crystal & space group & system & functional & magnetic moment per atom [Bohr magnetons per atom] \\
\hline
Fe$_{4}$PtPd$_{2}$Ni$_{3}$ & No. 99 & (110) face, slab thickness = 5.5 Å & HSE06 & 1.7 \\
Hf$_{2}$IrCo$_{2}$ & - & (100)-oriented slab, thickness: approx. 10 Å, indexing: ordered cell, substitution: Fe for outermost Co & HSE06 & 0.6 \\